## interstitial O in amorphous In-Ga-Zn-O with an In:Ga:Zn atomic ratio of 3:2:1, at a site where it rests at charge 0 as a peroxide ion, with O bonded to In at 2.28 Å, In at 2.43 Å, In at 2.49 Å, and O bonded to In at 2.14 Å, In at 2.20 Å, In at 2.43 Å
HSE results
remark: a learned potential made the glass; not checked against measurements, and a related check on crystals missed; a single hole may be bound too weakly; one site in one model; a lower form of another sort isn't counted
transition level below conduction band (0/-1): 1.03 eV
transition level below conduction band (-1/-2): 1.64 eV
transition level above valence band (0/-1): 1.35 eV
transition level above valence band (-1/-2): 0.74 eV

## amorphous Ga-Zn oxide (Ga:Zn = 5:1), Ga atom (bonded to 4 O; 3.30 Å from the defect) at an O vacancy holding two H (charge +2; as one H on metal and a hydroxyl; the missing O was bonded to 2 Ga and 1 Zn; nearest metals Ga at 1.8 Å, Ga at 2.1 Å, Zn at 2.5 Å, Ga at 2.9 Å and Ga at 3.1 Å)
r²SCAN results
remark: not checked against measurements; a learned potential made the glass; without the cell's charged background, about 0.2 eV higher per unit of positive charge; with the core hole its sign may differ
initial-state Ga 1s binding-energy shift (relative to its element's mean in the defect-free film): 0.23 eV
initial-state Ga 1s binding-energy shift (relative to the same atom without the defect): 0.20 eV

## an extra Cl atom in amorphous TiSi, mean over cells, without zero-point energy
PBEsol on rescaled r²SCAN geometries results
remark: not checked against measurements; a site's energy may be too low, if the glass itself settled; a most stable site has a host atom moved to another place, and a lower one may have been missed; a learned potential made the glass
solution energy at the most stable site (per atom, from Cl2 gas): -0.57 eV

## β-Ga2O3:As (C2/m, [As] = 6.3×10²⁰ cm⁻³, on 1.67% of Ga sites), periodic array of neutral dopants, site beside 6 O, at the undoped r2SCAN lattice, site symmetry m, no spin-orbit coupling
r²SCAN results
remark: not checked against measurements; another form is close in energy, and other methods may prefer it
band velocity relative to the undoped band's (corrected for the array's band folding, conduction band, at the level that one electron per dopant would reach): 0.96
spectral weight kept by the unfolded band (conduction band, at the level that one electron per dopant would reach): 93 %
share of the band on As (conduction band, at the level that one electron per dopant would reach): 1.0 %
share of the band on the replaced atom before doping (conduction band, at the level that one electron per dopant would reach): 0.9 %